DFT results

[rSCAN] tetragonal Al₂ScSn (P4/mmm), in the Mg₂ScSn lattice: DOS near E_F (about ±0.2 eV) = 0.503 states/eV per atom